| crystal | case | functional | remark | core-level Hf 4f7/2 binding-energy shift (relative to the substrate's own line) [eV] |
|---|---|---|---|---|
| F-terminated amorphous HfO$_{2}$ (6.7 F nm⁻²) | surface Hf atom (bonded to 5 O and F, and to N of the adsorbate; 3.3 Å below the adsorbate-free surface's top heavy atom) beside intact adsorbed Hf(NMe2)4, coverage 0.84 per nm² | HSE06 ΔSCF on r2SCAN+rVV10 geometries | its lab check passed, but had no case like this; one small patch, and a learned potential made the glass; the surface is metastable, as it has a lower form; less sure for a transition metal in a compound | 0.44 |